Simulation summary

DFT-r2SCAN run on tetragonal BaLaRh4P4 (P4/mmm) finished: density ρ = 7.18 g/cm³, energy relative to the most stable decomposition products = 27 meV per atom, atomisation energy per atom = 5.27 eV per atom, density of states at the Fermi energy = 0.50 per eV per atom